PBEsol predicts that CaMg2Ag [Cmcm] has a V/N of 24.1 A^3/atom.